Computed values

| crystal | symmetry | system | theory | remark | result |
|---|---|---|---|---|---|
| the product complex of the gas-phase protolysis Si(OCH3)4 + N2H4 → Si(NHNH2)(OCH3)3 + CH3OH | - | singlet | ωB97M-V//ωB97X-D3(BJ) | not checked against measurements | enthalpy at 298 K with respect to the infinitely separated reactants 19.6 kJ/mol |
| F⁻-induced rupture of the Si–Si bond in the model silicon cluster SiH2F-SiH3 in water with NH4⁺ present | - | associative mechanism, 3 additional explicit waters, preformed etchant complex at 1 mol/L | ωB97M-V/SMD//B3LYP-D4 | this method missed its lab check | maximum Gibbs energy rise from the reactants or any minimum to a later transition state at 25 °C 64.0 kJ/mol; log10 of the reaction rate per bond in 1/s from the Eyring equation at 25 °C with the preassociated etchant complex at 1 M 1.6 |
| Ge dangling bond with three O back-bonds plus an added H atom near the interface between GeO2 and Ge(110) | - | z = 2.0 Å into amorphous GeO2, with z = 0 at interface 2 | HSE | one site in one model; a lower structure may be missing; not checked against measurements | energy released on binding a free H atom, with the defect in charge state 0 both before and after 3.43 eV; dissociation energy to release a free H atom with the Fermi level at the VBM of Ge (positive if bound) 3.43 eV; Eb vs. free H atom (EF at Ge midgap, positive if bound) 3.43 eV; binding energy relative to an isolated H atom with the Fermi level at the Ge conduction band minimum (positive = bound) 3.34 eV |
| lithium fluoride LiF | Fm-3m | sheared along [110] on (001), cell otherwise free to relax | HSE06 on r2SCAN geometries | on a coarse k-mesh that may miss the band edges | band-gap energy at the highest point of the r2SCAN stress–strain curve 10.72 eV |
| hafnium–oxygen bond rupture by H2O2 in water, with the oxygen–oxygen bond preserved, for the HfF3–OSi(OH)3 cluster representing hafnium silicate | - | extra explicit waters: 3, etchant: 1 M, path: new group binds to the metal first | PBE0-D3(BJ)/SMD//B3LYP-D4 | this method missed its lab check; includes the metal's uptake of water; the metal may hold too few waters; forms with a further bridge, which can be much lower, were left out | ΔG(TS2, 2 H transfers) vs. separated reactants at 25 °C -30.7 kJ/mol; ΔG(TS3, Hf–O cleavage) vs. separated reactants at 25 °C -20.6 kJ/mol |
| step H2O* + Br* → HBr* + OH* on Mo(321) with a preadsorbed Br coverage of 6.3 nm⁻² | - | supercell area of 1.11 nm² | r2SCAN+rVV10//rev-vdW-DF2 | not checked against measurements | ΔEr (each adsorbed species calculated separately) 0.76 eV |
| reaction Ru(CH2CHCHCH2)(PhEt)* + O* → Ru(CH2CHCHCH2)* + cyclo[C(CH2CH3)CH(O)CHCHCHCH]* on Ru(10-15) precovered with 5.9 O per nm² | - | 1.69 nm² cell, PhEt: ethylbenzene | r2SCAN+rVV10//rev-vdW-DF2 | the same calculation in rev-vdW-DF2 missed its lab check on clean surfaces' barriers; the layer rearranges into a higher form than its reference, and a lower one may exist; the search may have missed a lower arrangement of the layer; only an estimate, as no saddle converged | activation energy Ea (reference: reactants adsorbed separately) 1.51 eV |
| gas-phase dissociative electron attachment e⁻ + Ti(SiMe3)(OMe)3 → Ti(SiMe3)(OMe)2⁻ + OCH3 | - | - | PBE0-D3(BJ)//ωB97X-D3(BJ) | not checked against measurements | thermodynamic threshold (T = 0 K) 3.60 eV |
| β-Si3N4(0001) with 6.0 NH2 and 6.0 NH per nm² | - | etch step (*N)2(*NH)SiH + HF(g) + H2O(g) → (*N)2(*NH)SiF + H2(g) + H2O(g) (HF replacing H, with H2O as the proton's relay), 1.50 nm² cell | transition-state theory on HSE06-D3(BJ)//r2SCAN+rVV10 with a ωB97M-V cluster correction | r2SCAN+rVV10 missed its lab check on barriers; a higher saddle may lie on the way | log10 of the forward rate constant (s⁻¹) at 25 °C, starting from the adsorbed reactant -25.1; log10 of the forward rate constant (s⁻¹) at 250 °C, starting from the adsorbed reactant -8.8; log10 of the forward rate constant (s⁻¹) at 600 °C, starting from the adsorbed reactant -0.2 |
| intermetallic Al3Lu | Pm-3m | added Cl atom, in an Al site, the original Al pushed off it | RPBE + defect scattering theory | not checked against measurements; a host atom left its site as it relaxed | residual resistivity per atomic percent in the dilute limit 30.7 μΩ cm per at.% |
| tetragonal SrTiO3 | - | Al_{Ti}–H_{i}, charge +1, spin 1/2, about C1 symmetry, nucleus: Ti with 6 O at 1.84 to 2.17 Å, 2.17 Å from the atom with the most spin | r2SCAN on HSE06 geometries | some of the distortion may be the host's own | nuclear quadrupole coupling constant CQ of ⁴⁷Ti 17.3 MHz; Voronoi atomic spin population ρ -0.010 electrons |
| hafnium zirconium oxide HfZrO4 | Pc | point defect Vac_{Hf}, M_tot = 1 μ_B at q = -3, M_tot = 0 μ_B at q = -4 | DD-r2SCAN | one charge is never the lowest (negative U) | configuration coordinate displacement ΔQ for the -3/-4 transition 3.44 amu^½ Å; maximum displacement of any atom between the q = -3 and q = -4 geometries 0.30 Å |
| alpha-quartz SiO2 | P3221 | Mg on Si's site next to interstitial Li, net spin 1 μB at charge 0 and 0 μB at charge -1 | DD-r2SCAN | - | (0/1−) acceptor level above the valence band 3.86 eV; (0/1−) acceptor level below the conduction band 6.72 eV |
| indium gallium oxide (amorphous, 2 In per 1 Ga) | - | Ga atom (bonded to 4 O at 1.84 to 1.91 Å), defect-free quenched configuration #6 | LAK on r2SCAN geometries | such values missed their lab check; a learned potential made the glass | ⁷¹Ga quadrupole coupling C_Q (eQV_zz/h) 22.5 MHz |
| Ti2CN | I4_1/amd | Sn diffusion via vacancies, ordered compound, not a random alloy, X_Ti–V_Ti pair (X = migrating atom) | RPBE on r2SCAN geometries | not checked against measurements | solute–vacancy binding enthalpy at 0 K (positive when the pair is bound) 0.31 eV |
| antipolar orthorhombic Pbca HfO2 with 3.12% uncompensated O vacancies on the O sites | - | Hf32O62 supercell in its lowest-energy orientation, clamped to the -2% biaxially strained (001) plane of the polar phase | LDA | not checked against measurements | min(apc, bpc, cpc) 4.874 Å; second-longest pseudocubic lattice parameter 5.079 Å; longest pseudocubic axis 5.176 Å |